First-principles data

With SevenNet-0 (machine-learned potential), we obtain for rhombohedral Mg2ZrSiO6 (space group R3) an average volume per atom of 10.4 A^3/atom.